Computed values

monoclinic Sn$_2$Si$_4$C$_5$Ge [P2, No. 3], neutral interstitial tin, 48-atom supercell, elemental reference states | MACE-MPA-0+D3(BJ) (machine-learned potential) | formation energy E$_f$ 4.73 eV
hexagonal SnMoTe$_4$ [P$\bar{6}$m2, No. 187], neutral tellurium vacancy defect (next to 3 Mo), 24-atom supercell, elemental reference states | HSE06 (remark: doubtful: it includes the strain energy of another functional's geometry) | formation energy E$_f$ 3.43 eV
triclinic MoSiC$_2$ [P1, No. 1], neutral antisite silicon on the molybdenum sublattice (site 1 of 3), 24-atom supercell, elemental reference states | LDA (remark: doubtful: it includes the strain energy of another functional's geometry) | formation energy E$_f$ 0.45 eV
Ti2Ni9Zn [P4/mmm], neutral Ni-on-Ti antisite, 48-atom cell, from the pure elements | PBEsol | formation energy E$_f$ 2.58 eV
orthorhombic Ga$_6$AlP$_3$As$_4$ [Imm2, No. 44], neutral gallium vacancy defect (site 6 of 6), 28-atom supercell, elemental reference states | MACE-MPA-0 (machine-learned potential) | formation energy E$_f$ 3.01 eV
orthorhombic In$_7$AlSb$_8$ [Amm2, No. 38], neutral antimony vacancy defect (site 4 of 4), 32-atom supercell, elemental reference states | vdW-DF2 (remark: doubtful: it includes the strain energy of another functional's geometry) | formation energy E$_f$ 1.25 eV
tetragonal ZrNi$_5$As [P4/mmm, No. 123], neutral nickel vacancy defect (12-fold site), 28-atom supercell, elemental reference states | PET-OMat-S (machine-learned potential) | formation energy E$_f$ 1.57 eV
orthorhombic AuAg$_{14}$Bi [Amm2, No. 38], neutral antisite bismuth on the silver sublattice (site 5 of 7), 32-atom supercell, elemental reference states | BLYP (remark: doubtful: it includes the strain energy of another functional's geometry) | formation energy E$_f$ 1.32 eV
SrZnSbF [P4/nmm], neutral Zn-on-Sb antisite, 32-atom cell, from the pure elements | r2SCAN (remark: doubtful) | formation energy E$_f$ 2.06 eV
tetragonal Sc$_2$MoGa$_5$ [I4mm, No. 107], neutral antisite molybdenum on the gallium sublattice (10-fold site), 32-atom supercell, elemental reference states | r2SCAN+SOC (remark: doubtful: it includes the strain energy of another functional's geometry) | formation energy E$_f$ 0.77 eV
Co2Pt5Ni5 [C2/m], neutral N interstitial, 36-atom cell, from the pure elements | PET-OMat-S (machine-learned potential) | formation energy E$_f$ 1.15 eV
tetragonal Sc$_2$IrO$_6$ [P4$_2$/mnm, No. 136], neutral oxygen vacancy defect (site 1 of 2), 36-atom supercell, elemental reference states | r2SCAN+rVV10 | formation energy E$_f$ 2.81 eV
hexagonal ZrRh$_6$Ge$_4$ [P$\bar{6}$m2, No. 187], neutral germanium vacancy defect (9-fold site), 33-atom supercell, elemental reference states | PBEsol | formation energy E$_f$ 3.49 eV
rhombohedral NaMo$_6$Se$_8$ [R$\bar{3}$, No. 148], neutral molybdenum vacancy defect, 30-atom supercell, elemental reference states | MS-B86bl (remark: doubtful: it includes the strain energy of another functional's geometry) | formation energy E$_f$ 2.48 eV
monoclinic Ta$_2$Nb$_6$AsP$_7$ [Pm, No. 6], neutral interstitial niobium, 32-atom supercell, elemental reference states | BEEF-vdW | formation energy E$_f$ 5.62 eV
orthorhombic Al$_7$As$_4$Sb$_3$ [Imm2, No. 44], neutral antisite aluminum on the antimony sublattice (site 2 of 2), 28-atom supercell, elemental reference states | SOGGA | formation energy E$_f$ 2.66 eV